CoOs(NH₃)₆(SCN)₆ [P-1] by r2SCAN+rVV10 → mean Bader charge (Co) 1.31 e, mean Bader charge (Os) 0.87 e, mean Bader charge (C) 0.60 e, mean Bader charge (N) -1.25 e, mean Bader charge (H) 0.44 e, mean Bader charge (S) 0.21 e